DFT results

MoNbS$_4$ (No. 187), with -1.2% equibiaxial strain applied parallel to (0001) by DFT (PBE) -> density of states N(E) averaged over approximately E$_F$ ± 0.4 eV 0.361 states/eV per atom
Fe$_3$C (No. 62) by DFT (PBEsol) -> density of states N(E) averaged over approximately E$_F$ ± 0.4 eV 0.974 states/eV per atom, spin polarization around the Fermi energy -3.03 %, maximum spin magnetic moment on a single atom 1.719 μ_B
TiHfCN (No. 123), neutral Hf vacancy, biaxially strained by -1% in the (001) plane (ordered-cell indices), supercell of 32 atoms by DFT (PBE) -> density of states N(E) averaged over approximately E$_F$ ± 0.4 eV 0.210 states/eV per atom
Cu2SO, sheet by DFT (PBE) (remark: doubtful: the average over energy may be far from the value at the Fermi level itself, and can even change the other way) -> density of states N(E) averaged over approximately E$_F$ ± 0.4 eV 0.443 states/eV per atom
GaAlNAs (No. 6) by DFT (PBEsol) -> density of states N(E) averaged over approximately E$_F$ ± 0.4 eV 0.057 states/eV per atom, arithmetic mean of the Voigt and Reuss shear moduli 57.62 GPa, modulus of elasticity (Hill average) 147.5 GPa, Hill-averaged Poisson ratio 0.280, Vickers hardness H$_V$ from an empirical formula 8.700 GPa
VTaC2 (R-3m) by DFT (PBE) -> density of states N(E) averaged over approximately E$_F$ ± 0.4 eV 0.439 states/eV per atom
TiVRuC (No. 164), neutral Ti vacancy, 32-atom supercell by DFT (LDA) -> density of states N(E) averaged over approximately E$_F$ ± 0.4 eV 0.710 states/eV per atom
Fe$_3$NiB$_4$ (No. 31) by DFT (PBEsol) -> density of states N(E) averaged over approximately E$_F$ ± 0.4 eV 0.654 states/eV per atom, spin polarization around the Fermi energy -51.11 %, maximum spin magnetic moment on a single atom 1.142 μ_B
TaNbVN3 (Amm2), neutral V-on-Ta antisite, 30-atom cell by DFT (PBE) -> density of states N(E) averaged over approximately E$_F$ ± 0.4 eV 0.169 states/eV per atom
MgHfB$_4$ (No. 47), neutral H at an interstitial site, 24-atom supercell by DFT (PBE) -> density of states N(E) averaged over approximately E$_F$ ± 0.4 eV 0.184 states/eV per atom
Nb$_2$W$_2$S$_3$Se$_5$ (No. 156) by DFT (r2SCAN) (remark: doubtful) -> density of states N(E) averaged over approximately E$_F$ ± 0.4 eV 0.349 states/eV per atom
W$_6$C$_5$ (No. 12) by DFT (r2SCAN) -> density of states N(E) averaged over approximately E$_F$ ± 0.4 eV 0.315 states/eV per atom